DFT results

La₅Pt₂Al₃ in Cmcm; r²SCAN; DOS at EF with SOC 0.80 per eV per atom; cohesive energy including spin-orbit coupling 4.78 eV atom⁻¹